Computed values

WCoGe2Si2 in P4/mmm, neutral W-on-Ge antisite, 24-atom cell
functional: rMS-RPBEl
DOS near E<sub>F</sub> (about ±0.4 eV): 0.348 states/eV per atom

(100) Ca<sub>4</sub>Rh<sub>2</sub>Zn<sub>3</sub> surface in No. 12, thickness t = 14.5 Å
functional: SG4
remark: doubtful
DOS near E<sub>F</sub> (about ±0.2 eV): 0.503 states/eV per atom

LaPdSi in No. 109
functional: DFT (PBEsol)
elastic stiffness coefficient c<sub>33</sub>: 165.7 GPa
elastic stiffness coefficient c<sub>44</sub>: 27.00 GPa
Hill-averaged Poisson ratio: 0.364
longitudinal sound velocity v<sub>l</sub> (polycrystalline): 4.551 km s⁻¹
speed of sound (shear waves, polycrystal): 2.106 km s⁻¹
Debye temperature from elastic wave velocities: 253.3 K

(100) Hf<sub>2</sub>CN surface in No. 129, thickness t = 9.7 Å
functional: hybrid DFT (HSE06)
remark: doubtful: it includes the strain energy of another functional's geometry
surface energy per unit area: 3.6 J m⁻²

sodalite-type Ca<sub>4</sub>Al<sub>6</sub>O<sub>13</sub>, aluminum-site rhodium, site fraction 1/12
functional: MS-B86bl
total magnetization of the cell: 2.002 Bohr magnetons
maximum local spin moment: 1.311 Bohr magnetons

Mg<sub>6</sub>RhAg<sub>2</sub> in No. 164, neutral silver on the magnesium site (next to 4 Ag, 7 Mg and 3 Rh), 36 atoms per supercell, pure elements as reference
functional: DFT (r2SCAN)
E<sub>form</sub>: 0.8 eV

Y<sub>2</sub>InP in No. 166, neutral phosphorus vacancy, periodic cell with 28 atoms
functional: DFT (PBEsol)
DOS near E<sub>F</sub> (about ±0.4 eV): 0.575 states/eV per atom

Mn<sub>5</sub>Al in No. 65
functional: DFT (r2SCAN)
remark: doubtful
DOS near E<sub>F</sub> (about ±0.4 eV): 0.859 states/eV per atom
spin polarisation in the vicinity of the Fermi level: 14.62 %
maximum local spin moment: 3.022 Bohr magnetons